First-principles data

1. wurtzite AlN (space group P63mc), (10-10) surface, 13.5 Å film: MEAM (force field) surface formation energy 1.61 J m⁻²
2. Ba4Sr (space group I4/m), (100) surface, 5.4 Å film: PET-MAD-S 1.6 (machine-learned potential) surface formation energy 0.34 J m⁻²